r²SCAN on HSE06 geometries run on HfO2 [Pca21], Si on Hf's site next to interstitial O, charge -1, spin 1/2, about C1 symmetry, nucleus: O with 1 Si at 1.76 Å, 1 O at 1.98 Å and 2 Hf at 2.13 to 2.26 Å, part of the defect and with the most spin (remark: this charge is never the stable one; the electron may be partly the host's own) finished: Voronoi spin population of the atom = 0.468 electrons